Calculated properties

Within r²SCAN, a defect pair of a vacant nitrogen site and a calcium atom occupying an aluminum lattice site in AlN (in its lowest form at each charge) (remark: not checked against measurements) is found to have a charge-state +1 relaxation volume, Fermi level pinned to the valence band edge of 11.3 Å3, a relaxation volume (charge state +1, electron reservoir at the CBM) of 18.0 Å3, a rate of change of the formation energy with equibiaxial tensile strain in (001), charge +1, Fermi level at the top of the valence band of -196 meV/%, a dE_f/dε for uniaxial stress ∥ [100] (ε > 0 in tension, q = +1, EF = E_VBM, min. over orientations) of -81 meV/% and a max ∂E_form/∂ε for [100] uniaxial stress, tension positive, maximum taken over orientations, charge state q = +1, εF = VBM of -49 meV/%.
Interstitial C in HfSiO4 in I41/amd (in the lowest form on its migration path) was studied in PBEsol (remark: a rival form or path lies close; not checked against measurements), where its charge-state +4 relaxation volume, Fermi level pinned to the valence band edge equals 9.6 Å3 and its relaxation volume (charge state +4, electron reservoir at the CBM) equals 24.2 Å3.
Within DD-r²SCAN, a defect pair of a niobium atom occupying a hafnium lattice site and a carbon atom occupying an oxygen lattice site in baddeleyite-type HfO2 (in its lowest form at each charge) (remark: not checked against measurements) is found to have a charge-state -1 relaxation volume, Fermi level pinned to the valence band edge of 3.5 Å3, a relaxation volume (charge state -1, electron reservoir at the CBM) of 2.3 Å3, a rate of change of the formation energy with equibiaxial tensile strain in (001), charge -1, Fermi level at the top of the valence band of -25 meV/% and a slope of defect formation energy vs. tensile strain, uniaxial stress along [100], charge -1, Fermi level at the valence band edge of -57 meV/%.
A vanadium atom occupying a silicon lattice site in 4H-SiC in P63mc (in its lowest form at each charge) was studied in DD-r²SCAN (remark: not checked against measurements), where its charge-state -1 relaxation volume, Fermi level pinned to the valence band edge equals 6.3 Å3, its relaxation volume (charge state -1, electron reservoir at the CBM) equals 5.9 Å3, its rate of change of the formation energy with equibiaxial tensile strain in (001), charge -1, Fermi level at the top of the valence band equals -163 meV/% and its slope of defect formation energy vs. tensile strain, uniaxial stress along [100], charge -1, Fermi level at the valence band edge equals -65 meV/%.
A defect pair of a titanium atom occupying a hafnium lattice site and a nitrogen atom occupying an oxygen lattice site in HfZrO4 in Pc (an ordered alloy, in its lowest form at each charge) was studied in DD-r²SCAN (remark: not checked against measurements), where its charge-state +3 relaxation volume, Fermi level pinned to the valence band edge equals 1.0 Å3, its relaxation volume (charge state +3, electron reservoir at the CBM) equals 7.5 Å3, its rate of change of the formation energy with equibiaxial tensile strain in (001), charge +3, Fermi level at the top of the valence band equals -9 meV/% and its slope of defect formation energy vs. tensile strain, uniaxial stress along [100], charge +3, Fermi level at the valence band edge equals -20 meV/%.
A defect pair of a hafnium atom occupying a gallium lattice site and an iron atom occupying a gallium lattice site in beta-Ga2O3 in C2/m (in its lowest form at each charge) was studied in HSE06 (remark: not checked against measurements), where its V_rel (q = 0) equals 12.5 Å3.
Within r²SCAN, a defect pair of the iron interstitial and a substitutional indium atom in Si (in its lowest form at each charge) is found to have a charge-state +1 relaxation volume, Fermi level pinned to the valence band edge of 16.0 Å3, a relaxation volume (charge state +1, electron reservoir at the CBM) of 13.2 Å3, a min. slope of formation energy vs. (001) biaxial tensile strain across orientational variants of the defect, q = +1, EF = VBM of -134 meV/%, a largest (most positive) strain derivative of the formation energy among defect orientations, (001) biaxial tension, charge state +1, Fermi level at the valence band maximum of -99 meV/%, a dE_f/dε for uniaxial stress ∥ [110] (ε > 0 in tension, q = +1, EF = E_VBM, min. over orientations) of -73 meV/% and a max ∂E_form/∂ε for [110] uniaxial stress, tension positive, maximum taken over orientations, charge state q = +1, εF = VBM of -20 meV/%.
A defect pair of a magnesium atom occupying an aluminum lattice site and a chlorine atom occupying an oxygen lattice site in α-Al2O3 in R-3c (in its lowest form at each charge) was studied in r²SCAN (remark: not checked against measurements), where its V_rel (q = 0) equals 15.2 Å3, its biaxial strain coefficient of the formation energy, (001) plane, tensile strain positive, charge state q = 0 equals -392 meV/%, its rate of change of the formation energy with uniaxial-stress tensile strain along [100], q = 0, lowest value over orientations equals -151 meV/% and its highest slope of formation energy vs. tensile strain among defect orientations, uniaxial stress along [100], charge 0 equals -123 meV/%.